Computed values

Compound & Space group & Functional & Electron DOS effective mass [m_e] & Effective density of states at the conduction band edge at 300 K [cm^-3] & ΔE to next CB [eV] & Effective mass of a hole (m*$_h$) [m_e] & Hole density-of-states effective mass [m_e] & N$_V$ (300 K) [cm^-3] \\
\hline
TlAg$_2$RhF$_8$ & P2/m, No. 10 & r²SCAN & 1.0 & 2.5e+19 & 1.54 & 3.2 & 5.8 & 3.5e+20 \\